Calculations on the etch step (*Si)GeI3 + H(g) → *Si• + GeHI3(g) (H• breaking the last Ge-Si back bond, from the Ge side) on Si(111) with a full layer of H, one on each top Si atom (1.15 nm² cell) with HSE06-D3(BJ)//r2SCAN+rVV10 with a CCSD(T) cluster correction (remark: not checked against measurements; its electronic state is in doubt) yield a final-state energy before desorption, relative to the separated reactants of -0.85 eV and an E_des(product) of 0.61 eV.
Calculations on aluminum-site magnesium in α-Al2O3 (R-3c) (in its lowest form at each charge) with HSE06 (remark: the supercell may bias an open shell's anisotropy; not checked against measurements) yield a Fermi level above E_V at which the stable charge state changes between 0 and -1, for a hydrostatic volume change of -1.5% of 0.671 eV, a Fermi level above E_V at which the stable charge state changes between 0 and -1, for a hydrostatic volume change of +1.5% of 0.707 eV, a defect level E(0/-1) − E_v, (001) biaxial strain of -2% of 0.585 eV, a defect level E(0/-1) − E_v, (001) biaxial strain of +2% of 0.605 eV, a CTL (0/-1) from the valence band edge at -1% strain, [100] uniaxial loading, most favourable orientation of 0.671 eV and a CTL (0/-1) from the valence band edge at +1% strain, [100] uniaxial loading, most favourable orientation of 0.680 eV.
Calculations on InPb3Zr5 (P6_3/mcm) (r2SCAN structure) with r2SCAN + spin-orbit coupling yield a mean Fermi velocity v_F of 3.17 ×10⁵ m/s.
Calculations on self-trapped holes (a peroxide at charge +2) in amorphous Ga-Zn oxide (Ga:Zn = 2:1) (on atoms within a few Å of an O site at the top of the valence band, originally bonded to Ga at 1.85 Å, Zn at 1.91 Å, Zn at 1.94 Å) with HISS (remark: a learned potential made the glass; not checked against measurements, and a related check on crystals missed; a single hole may be bound too weakly; one site in one model) yield an effective electron–electron correlation energy U of -1.23 eV.